Simulation summary

At the PBE0-D3(BJ) level, the gas-phase reaction As(NEt2)3 → As(NEt2)2 + NEt2 (remark: not checked against measurements) shows an enthalpy of bond dissociation at 298 K of 217.0 kJ mol⁻¹ and a ΔS(298 K, 1 bar) for the reaction of 224 J/(mol K).

According to ωB97M-V//PBE0-D3(BJ), the gas-phase reaction ZnMe(StBu) → ZnMe + StBu (remark: not checked against measurements) has an enthalpy of bond dissociation at 298 K of 338.2 kJ mol⁻¹, a ΔG (298 K, 1 bar) of 294 kJ mol⁻¹, a ΔG (500 K, 1 bar) of 261 kJ mol⁻¹ and a ΔG (700 K, 1 bar) of 227 kJ mol⁻¹.

According to ωB97M-V//PBE0-D3(BJ), the gas-phase reaction Ni(nacnac)2 → Ni(nacnac) + nacnac (nacnac: N,N'-dimethyl-2,4-pentanediiminato) (remark: not checked against measurements) has an enthalpy of bond dissociation at 298 K of 358.1 kJ mol⁻¹, a ΔG (298 K, 1 bar) of 296 kJ mol⁻¹, a ΔG (500 K, 1 bar) of 252 kJ mol⁻¹ and a ΔG (700 K, 1 bar) of 208 kJ mol⁻¹.

According to ωB97M(2)//PBE0-D3(BJ), the gas-phase reaction Zn(NMe2)(OiPr) → Zn(OiPr) + NMe2 (remark: not checked against measurements) has an enthalpy of bond dissociation at 298 K of 289.4 kJ mol⁻¹.

According to ωB97M-V//PBE0-D3(BJ), the gas-phase reaction BMe2(hmds) → BMe2 + hmds (hmds: bis(trimethylsilyl)amido) (remark: not checked against measurements) has an enthalpy of bond dissociation at 298 K of 542.1 kJ mol⁻¹, a ΔG (298 K, 1 bar) of 472 kJ mol⁻¹, a ΔG (500 K, 1 bar) of 425 kJ mol⁻¹ and a ΔG (700 K, 1 bar) of 379 kJ mol⁻¹.

According to ωB97M(2)//PBE0-D3(BJ), the gas-phase reaction Te(nPr)Cl → TeCl + nPr (remark: spin-orbit coupling is treated only roughly) has an enthalpy of bond dissociation at 298 K of 224.7 kJ mol⁻¹.

At the PBE0-D3(BJ) level, the gas-phase reaction Pt(CO)3(PF3) → Pt(CO)2(PF3) + CO (remark: not checked against measurements) shows an enthalpy of bond dissociation at 298 K of 77.4 kJ mol⁻¹ and a ΔS(298 K, 1 bar) for the reaction of 174 J/(mol K).

At the CCSD(T)//PBE0-D3(BJ) level, the gas-phase reaction SiCpF3 → SiF3 + Cp (remark: not checked against measurements) shows an enthalpy of bond dissociation at 298 K of 346.4 kJ mol⁻¹.